Calculated properties

* K2SnTe3 (space group Cmce): AM05 (remark: doubtful: it includes the strain energy of another functional's geometry) ΔE_f -0.72 eV atom⁻¹
* Si5C3Ge2 (space group Imm2): optB86b-vdW (remark: doubtful: it includes the strain energy of another functional's geometry) ΔE_f 0.20 eV atom⁻¹
* Fe3W (space group Fm-3m): PBEsol ΔE_f 0.03 eV atom⁻¹
* TaNb3P2N2 (space group Pm): revTPSS (remark: doubtful: it includes the strain energy of another functional's geometry) ΔE_f -0.99 eV atom⁻¹
* ordered Al0.375Ga0.625N (space group I-4m2): PW91 (remark: doubtful: it includes the strain energy of another functional's geometry) ΔE_f -0.85 eV atom⁻¹
* NbTaV2O8 (space group Pm): PBE ΔE_f -2.56 eV atom⁻¹
* ordered PdGe0.5Si0.5 (space group Pmn21): rev-vdW-DF2 (remark: doubtful: it includes the strain energy of another functional's geometry) ΔE_f -0.50 eV atom⁻¹
* ordered AlP0.75As0.25 (space group I212121): PET-MAD-S 1.6+D3(BJ) (machine-learned potential) ΔE_f -0.68 eV atom⁻¹